DFT results

- a-In–Ga–Zn–O with cation ratio In:Ga:Zn = 3:2:1, O atom (neighbours In at 2.09 Å (which has 5 O), In at 2.17 Å (6 O), In at 2.28 Å (6 O), In at 2.42 Å (6 O)), melt-quench model no. 1, without defects, 1 eV smearing, energy calibration from the experimental ZnO peak position: r2SCAN with half a core hole (remark: such values missed their lab check; a learned potential made the glass) O K-edge absorption threshold (taken at a cross-section of 0.25 Mb) 531.00 eV, center of gravity of the O K-edge absorption from 528 to 548 eV 538.35 eV, E_peak (O K-edge XAS, peak 1 of 3) 532.8 eV, photon energy of O K-edge absorption peak 2 of 3 539.9 eV, energy of the 3rd of 3 absorption maxima at the oxygen K edge 547.0 eV
- h-BN (space group P63/mmc), Mg on B's site, at the measured lattice, charge +1, spin 1, about C3v symmetry, nucleus: B with 3 N at 1.44 to 1.45 Å, 3.43 Å from the atom with the most spin, mean of 3 alike: r2SCAN on HSE06 geometries ¹¹B quadrupolar coupling constant C_Q 3.75 MHz, site spin magnetisation (Voronoi-cell integration) 0.000 electrons
- ferroelectric orthorhombic (Pca2_1) Hf0.5Zr0.5O2(111) sandwiched between short-circuited Pt(111) electrodes, 6 cation planes thick, ordered alloy, fcc Pt strained to fit the film, abrupt single-domain model, polarization counted from cubic fluorite, with 1/2 H added for each outermost cation at its top interface, at the bottom electrode: r2SCAN+rVV10 (remark: this method missed its lab check; an electrode reconstructed; includes any change in the interface's bonding) ΔΦ_B for electrons (P away from electrode − P toward electrode) 0.06 eV, effective electrode screening length (λ_eff) 0.008 Å
- diamond cubic Si (space group Fd-3m), Sn on Si's site next to Te on Si's site, charge 0, atom: Sn with 3 Si at 2.51 to 2.52 Å and 1 Te at 2.85 Å, part of the defect: HSE06 ΔSCF on r2SCAN geometries (remark: such values missed their lab check, which had only other elements; one k-point can split like atoms by about 0.3 eV; less sure, as charge may have moved towards the hole) ΔE_B(Sn 3d) relative to Sn_Si (q = 0) 0.25 eV
- Ga2O3 (amorphous), O atom (bonded to 3 Ga; 3.64 Å from the defect) at interstitial H (charge -1; as H on metal; nearest metals Ga at 1.7 Å, Ga at 1.8 Å, Ga at 2.6 Å, Ga at 2.9 Å and Ga at 3.2 Å): DFT-r2SCAN (remark: such values missed their lab check; a learned potential made the glass; usually not the lowest form at this charge) C_Q(¹⁷O) 3.36 MHz, EFG asymmetry parameter η 0.36
- bare C-type (bixbyite) Y2O3(111), etch step *OH + *OH → *O + H2O(g) (H2O forming from OH and a neighbouring OH; once the site has reacted with 2 HCl), supercell cross-section 1.94 nm²: r2SCAN+rVV10 (remark: the saddle may be that of another motion) change in outward dipole moment per cell from the initial surface to the transition state -0.04 e Å
- amorphous In-Zn-O with In:Zn = 1:1, O atom (bonded to 2 In and 2 Zn; 2.76 Å from the defect) at interstitial H (charge -1; as H on metal; nearest metals Zn at 1.7 Å, Zn at 1.8 Å, Zn at 2.8 Å, Zn at 3.1 Å and In at 3.5 Å): DFT-r2SCAN (remark: not checked against measurements; a learned potential made the glass; usually not the lowest form at this charge; without the cell's charged background, about 0.2 eV higher per unit of positive charge; with the core hole its sign may differ) O 1s BE shift (initial state only) vs. mean O BE of the defect-free film -0.16 eV, initial-state O 1s core-level binding energy shift relative to the same atom in the defect-free structure 0.04 eV
- pristine Ru(10-10), ordered monolayer of the phosphonic acid C8H19O3P (R-PO(OH)2 → RPO3H* + ½ H2, R = octyl), 4.36 × 10¹⁴ molecules/cm², 1 per cell: rev-vdW-DF2 (remark: this kind of calculation missed its lab check; such tilts were far too large) inclination of the molecular tails to the surface normal 38 °